1. BaK$_2$GeO$_4$ (No. 82): WC calculated direct gap E$_g$,dir 3.007 eV
2. GaAlN2 (C2/m): HSEsol calculated direct gap E$_g$,dir 3.559 eV
3. ZnSn2O5 (Cmcm): PBE calculated direct gap E$_g$,dir 1.226 eV
4. magnesium orthosilicate (Mg$_2$SiO$_4$) (No. 164), +3% biaxial strain in the (10-10) plane, other dimensions held: HSE06+D3(BJ) calculated direct gap E$_g$,dir 6.104 eV [observed: unstrained Mg2SiO4 (forsterite, Pnma): band gap 8.8 eV]
5. WMo3S8 (Pmm2), +0.8% biaxial strain in the (001) plane: HSE06@PBE calculated direct gap E$_g$,dir 1.965 eV
6. ordered Hf$_{0.25}$Ti$_{0.75}$O$_2$ (No. 71): PBE calculated direct gap E$_g$,dir 2.140 eV
7. ordered In$_{0.5}$Ga$_{0.5}$P$_{0.5}$As$_{0.5}$ (No. 156), -3% uniaxial strain along [0001], other dimensions held: PBEsol calculated direct gap E$_g$,dir 0.233 eV
8. antifluorite rubidium selenide (No. 225), +1.6% biaxial strain in the (110) plane: PBE+D3(BJ) calculated direct gap E$_g$,dir 2.217 eV